[PBEsol ΔSCF on r²SCAN+rVV10 geometries] Mo(110), with half a layer of O in threefold hollows (2×1), surface Mo atom (bonded to O and 10 Mo, and to N of the adsorbate; 1.1 Å below the adsorbate-free surface's top heavy atom) beside the adsorbed product of the step N2H4 → NHNH2* + H* (N2H4 dissociates at a bond to H), coverage 0.89 per nm² (remark: the product may have lower forms): Mo 3d5/2 core-level binding energy (CLBE, Fermi-level reference, aligned to one measured peak) = 228.02 eV, Mo 3d5/2 BE shift from the substrate signal = 0.12 eV
[ωB97M-V without VV10//ωB97X-D3(BJ)] gaseous Mo(CO)4(NMe3), name: tetracarbonyl(trimethylamine)molybdenum: electric dipole moment = 7.97 D
[HSE06 (partly with r²SCAN force constants) + T-matrix and Boltzmann transport] diamond (carbon), interstitial tungsten (W_i), neutral charge state (remark: the same calculation in r2SCAN missed its lab check; from a small supercell, whose images affect the defect strongly): defect density threshold for 10% suppression of κph at room temperature = 6.7e+17 cm⁻³, defect density threshold for 50% suppression of κph at room temperature = 1.1e+19 cm⁻³
[ωB97X-D3(BJ)] gaseous Rh(OAc)3⁺, doublet, cation of: tris(acetato)rhodium: zero-point energy EZP = 4.276 eV
[PBEsol] amorphous SiO2 with 4.1 OH/nm², band of the O-H stretch of weakly hydrogen-bonded OH bonded to Si (2 modes per cell) at the reacting site before the step O-H* + O-HfCl3* → (O)2HfCl2* + HCl (earlier: HfCl4 binds at O-H and loses Cl as HCl), lateral cell size 1.5 nm² (remark: not checked against measurements; one small patch, and a learned potential made the glass): integrated IR absorption intensity per cell, polarised along the surface normal = 300 km/mol
[scalar-relativistic CCSD(T)] pair of neutral Tl and Bi atoms in vacuum, lowest state identified, spin-unrestricted SCF (remark: unlike r2SCAN's): net number of unpaired electrons at 2.2 Å = 0.00
[HSE06] C vacancy near the interface of SiO2 on 4H-SiC(11-20), 3.8 Å inside the 4H-SiC as measured from interface 2, site with 4 bonds to Si (remark: one site in one model; a metastable level; includes a wider rearrangement of the stack; this method missed its lab check): (0/-1) charge transition level above the VBM of 4H-SiC = 3.00 eV, 0/-1 transition level below the CBM of 4H-SiC = 0.14 eV, thermodynamic charge-state transition energy (0/-1) measured from the valence band top of amorphous SiO2 = 5.12 eV, thermodynamic transition level (0/-1), energy below the conduction band minimum of amorphous SiO2 = 2.35 eV
[transition-state theory on r²SCAN+rVV10] single Cu atom adsorbed on a two-monolayer pseudomorphic Cu film on Ir(111) (remark: not checked against measurements; the added element's arrangement is assumed; only a scale, as the barrier is under 3 kT): per-path rate constant for hopping in the lowest-barrier direction at 25 °C = 4.1e+11 s⁻¹, per-path rate constant for hopping in the lowest-barrier direction at 100 °C = 5.7e+11 s⁻¹, per-path rate constant for hopping in the lowest-barrier direction at 250 °C = 8.5e+11 s⁻¹, per-path rate constant for hopping in the lowest-barrier direction at 400 °C = 1.1e+12 s⁻¹
[ωB97M-V//ωB97X-D3(BJ)] gas-phase dissociation Ta(NtBu)H → Ta(NtBu) + H (remark: not checked against measurements; a ground state's spin is unsure; spin-contaminated; lacks the spin-orbit correction): energy required to break the bond at T = 0 K = 2.67 eV
[DD-PBE0 on HSE06 geometries] alpha-Al2O3 (space group R-3c), P on Al's site, charge -1, spin 1/2, about C3 symmetry, nucleus: Al with 6 O at 1.84 to 1.98 Å, 3.19 Å from the atom with the most spin, mean of 3 alike (remark: the isotropic part lacks core polarization): isotropic hyperfine parameter a for ²⁷Al = 1.17 MHz, b(²⁷Al) = (A∥ − A_iso)/2 = 0.66 MHz
[r²SCAN] osmium (Os) (space group P6_3/mmc, hexagonal), suspended 1.16 nm diameter [10-10]-oriented nanowire, 36 atoms per unit cell, T = 300 K, transport along the wire axis, projected onto atomic spheres (remark: magnetic here, unlike the bulk, perhaps spuriously; functionals differ widely on its moments): G_undercoordinated/G_total (ballistic) = 74.0 %
[r²SCAN] amorphous oxide with a metal composition of In:Ga:Zn = 3:1:2, 11 O atoms (those within 4 Å of the defect) at an O vacancy (charge +2; the missing O was bonded to 1 In and 2 Zn; nearest metals Zn at 2.2 Å, In at 2.6 Å, Zn at 2.9 Å, Zn at 3.2 Å and In at 3.2 Å) (remark: not checked against measurements; a learned potential made the glass; without the cell's charged background, about 0.2 eV higher per unit of positive charge): average initial-state O 1s core-level binding energy shift relative to the same atoms in the defect-free structure = 0.20 eV
[r²SCAN-D4//ωB97X-D3(BJ)] gas-phase dissociative electron attachment e⁻ + SiI(OMe)3 → Si(OMe)3⁻ + I (remark: not checked against measurements): thermochemical threshold at 0 K = 2.26 eV
[r²SCAN] AlN (wurtzite), Ca content 8.33% and Si content 8.33% of cation sites, 0 GPa, Al40Ca4Si4N48 quasirandom supercell, single configuration, one polar domain (remark: not checked against measurements): e33 piezoelectric coefficient = 1.46 C/m2, e31 piezoelectric coefficient = -0.51 C/m2, e15 piezoelectric coefficient = -0.35 C/m2, clamped-film piezoelectric coefficient e31,f = -0.99 C/m2
[r²SCAN+rVV10//rev-vdW-DF2] reaction SiCl2SiCl3* → SiCl3* + SiCl2* on Si-terminated tetragonal MoSi2(112) precovered with 3.2 CH per nm², simulation cell of 1.24 nm² in the surface plane (remark: the same calculation in rev-vdW-DF2 missed its lab check on clean surfaces' barriers; the surface itself rearranges; the barrier may be too high, as the path starts above the reactants' lowest state): Ea of the reverse step, with the products adsorbed apart as the reference = 1.70 eV
[RPBE//r²SCAN+rVV10] clean ruthenium (0001) surface, reaction C6H13S* → C6H13* + S* at a full inhibitor layer of hexanethiol (bound by HexSH → C6H13S* + ½ H2; 5.7 per nm²), lateral cell area: 1.57 nm² (remark: r2SCAN+rVV10 missed its lab check on layers' densities and losses): reaction barrier = 0.89 eV
[HSE06 on r²SCAN geometries] amorphous indium-zinc oxide (1:5 In:Zn), Zn atom (neighbours O at 1.87, 1.91, 1.98 and 2.01 Å; nearest metal Zn at 2.77 Å; 3.29 Å from the defect) at interstitial H (charge 0; as H on metal; nearest metals Zn at 1.7 Å, Zn at 1.8 Å, Zn at 2.1 Å, Zn at 3.0 Å and Zn at 3.1 Å) (remark: a learned potential made the glass; the structure isn't a minimum in HSE06; the isotropic part lacks core polarization; this form is never the stable one in HSE06): contact hyperfine coupling to the Zn-67 nucleus = -6.8 MHz, principal value of A(⁶⁷Zn) with the smallest magnitude = -5.5 MHz, zinc-67 principal hyperfine parameter A of intermediate magnitude = -6.8 MHz, largest-magnitude ⁶⁷Zn A-tensor principal component = -7.9 MHz
[PBEsol ΔSCF on r²SCAN+rVV10 geometries] pristine (-111) facet of m-ZrO2, O atom (in ClMoO2; bonded to Mo, and to Zr of the surface; one of 2 alike) of the adsorbed product of the step MoO2Cl2 → MoO2Cl* + Cl*, surface coverage 0.75 nm⁻² (remark: its lab check passed, but had no case like this; the product may have lower forms): O 1s binding energy (referenced to the vacuum level of the adsorbate-free surface, calibrated to one measured line) = 536.34 eV, O 1s BE shift from the substrate signal = 1.00 eV
[r²SCAN on r²SCAN+rVV10 geometries] a-Si3N4 with 4.3 NH2/nm² and 4.3 NH/nm², C atom (bonded to 3 H and Ga; one of 3 alike) of intact adsorbed GaMe3, surface coverage 0.86 nm⁻² (remark: one small patch, and a learned potential made the glass; the surface is metastable, as it has a lower form): initial-state Bader charge of C (no core hole) = -0.39 e, Bader charge on core-ionised C, counting the hole's positive charge = -1.21 e, ΔN_Bader of the adsorbate (core-hole state minus ground state, overestimates charge transfer) = 0.11, highest minus lowest initial-state C 1s core-level shift (CLS) among like atoms = 0.21 eV
[r²SCAN on r²SCAN+rVV10 geometries] hydrogenated amorphous silicon carbonitride (SiCN:H) with 39% H (modelled as Si36N22C28H54), reaction Si-C + HCl → Si-Cl + H-C of one molecule with one Si-C bond, at one 1.92 Å bond picked for a low transition state, with the attacked Si bonded to 2 N and 2 C, and the leaving C to 1 H and 3 Si at angles of 93°, 102° and 146° to the bond (remark: barely checked against measurements; the glass is a bond-switching model; probably about 0.2 eV too low, to judge by coupled cluster on molecules; the highest of 2 saddles): energy of the transition state with respect to the separated reactants (free molecule and glass) = 0.17 eV, energy barrier relative to the most stable pre-reaction complex at the bond = 0.30 eV
[PBEsol] monoclinic (P21/c) Hf0.5Zr0.5O2 with Si on 3.12% of the cation sites and uncompensated vacancies on 1.56% of the O sites, stress-free, one quasi-random Zr16Hf15SiO63 cell (remark: not checked against measurements): minimum pseudocubic lattice parameter = 5.090 Å, pseudocubic lattice parameter bpc, with apc ≤ bpc ≤ cpc = 5.173 Å, length of the longest pseudocubic cell edge = 5.285 Å
[rev-vdW-DF2] CH3O/NiAl(110), Al/Ni-terminated surface, simulation cell of 0.94 nm² in the surface plane (remark: the surface itself rearranges; at best metastable in rev-vdW-DF2; may be far too high, as forms that rebuild the surface were set aside): surface work function at 12.8 adsorbates/nm² = 3.09 eV, adsorbate Bader charge, averaged over the adlayer, at 12.8 adsorbates/nm² = -0.84 e
[PBE0-D3(BJ)] gaseous In(iBu)3: molecular dipole moment = 0.39 D, ε_HOMO = -6.34 eV, calculated energy difference between the LUMO and the HOMO = 5.49 eV, ZPE correction to the electronic energy = 951.1 kJ mol⁻¹, S° at T = 298 K = 609 J/(mol K), harmonic frequency of the mode with the highest IR intensity = 3085 1/cm
[r²SCAN-D4//ωB97X-D3(BJ)] gas-phase dissociative electron attachment e⁻ + SnF4(NCMe) → SnF3(NCMe) + F⁻, NCMe: acetonitrile (remark: not checked against measurements): thermochemical threshold at 0 K = 1.43 eV
[HSE06 on r²SCAN geometries] amorphous In-Ga-Zn oxide (In:Ga:Zn = 3:1:1), O atom (bonded to 2 In and 1 Ga; to 3 In and 1 Ga without the defect; 2.41 Å from the defect) at an O vacancy (charge +2; the missing O was bonded to 4 In; nearest metals In at 2.4 Å, Ga at 2.4 Å, In at 2.6 Å, In at 2.7 Å and In at 2.7 Å) (remark: such values missed their lab check; a learned potential made the glass; the structure isn't a minimum in HSE06): C_Q(¹⁷O) = 1.47 MHz
[RPBE//rev-vdW-DF2] hydrogen adatom on the (111) surface of copper (remark: the same calculation in rev-vdW-DF2 missed its lab check): formation energy referenced to gas-phase H2 = -0.08 eV
[r²SCAN-D4//ωB97X-D3(BJ)] gas-phase dissociative electron attachment e⁻ + Si(NMe2)(OEt) → Si(NMe2)⁻ + OEt (remark: not checked against measurements; a ground state's spin is unsure; a structure keeps a stray imaginary mode): thermochemical threshold at 0 K = 3.99 eV
[harmonic transition-state theory on optB88-vdW//rev-vdW-DF2] dissociation of adsorbed CH3CCH2 into adsorbed CH2CCH2 and H on Mo/N-terminated β-Mo2N(001) (remark: the same calculation in rev-vdW-DF2 missed its lab check on barriers): log10 of the rate constant of the forward reaction in s⁻¹ at 200 °C = 11.3, log10 of the rate constant of the forward reaction in s⁻¹ at 300 °C = 11.6, log10 of the rate constant of the forward reaction in s⁻¹ at 400 °C = 11.9, log10 of the backward rate constant in site⁻¹ s⁻¹ at 300 °C and unit coverages = 6.9
[transition-state theory on rev-vdW-DF2//r²SCAN+rVV10] bare TiSi2(001) in the C54 phase, reaction [C6H6N]* + MoO2Cl2 → Cl* + [C6H6N]MoO2Cl* at a full inhibitor layer of aniline (bound by aniline → C6H6N* + H*; 4.5 per nm²), in-plane cell area 1.57 nm², pressure of the gas 10 Pa (remark: not checked against measurements; from a constrained structure, not a true saddle; the slab has a lower form; the top may be a constrained point on the way into the layer; with estimated vibrations): Arrhenius activation energy at 400 °C, relative to the adsorbed state = 1.23 eV, log10[k(400 °C)/s⁻¹] for the adsorbed precursor state reacting = 3.0, log10 of the rate constant of the reverse reaction in s⁻¹ at 400 °C = -3.7, decadic logarithm of the reaction probability per incident molecule at 400 °C = -12.1
[optB88-vdW//r²SCAN+rVV10] clean TiN(100), reaction HexSH → C6H13S* + H* (by S-H scission, with the H going to the surface's N; HexSH = hexanethiol), lateral cell area: 1.16 nm² (remark: r2SCAN+rVV10 missed its lab check on barriers): energy of the transition state with respect to the separated reactants = -1.00 eV
[r²SCAN] oxygen vacancy in amorphous indium–gallium oxide (In:Ga atomic ratio 2:1), averaged across sites (remark: a learned potential made the glass; probably too shallow; leaves out levels buried in the valence band, so may be too shallow; some of its traps are shallow in r2SCAN, and may ionise in a larger cell): filled Kohn-Sham defect level relative to the conduction band minimum, charge 0 = -0.50 eV
[ωB97M-V//r²SCAN+rVV10] α-AlF3(01-12) at its fivefold-coordinated site, reaction Al* + CO(g) → Al(CO)* at a top Al atom (originally bonded to 5 F), lateral cell area of 1.92 nm² (remark: not checked against measurements): energy change on ligand uptake = -0.90 eV